Simulation summary

freestanding (100)-oriented brookite (Pbca) TiO₂ film 6 cation layers thick, indexed on a 9.2 × 5.4 × 5.1 Å cell, with 3 HF taken up on each face per 28 Å² cell by r²SCAN+rVV10 (remark: not checked against measurements) → average bond length of surface F bonded to 1 cation 1.80 angstrom, avg. Bader charge of surface F (1-fold cation-coordinated) -0.65 e, mean d(M–F_2c) at the surface 1.99 angstrom, average q_Bader of surface F bound to 2 cations -0.71 e, mean d(M–O_3c) at the surface 1.95 angstrom, average q_Bader of surface O bound to 3 cations -1.16 e
NiAl in Pm-3m, W migration by the vacancy mechanism, on Al's site, paired with a vacancy of Al by RPBE on r²SCAN geometries (remark: not checked against measurements; activation energies built on it missed their lab check) → migration energy for three-dimensional diffusion 2.44 eV, highest saddle-point energy for solute jumps, relative to the most stable solute–vacancy pair 2.44 eV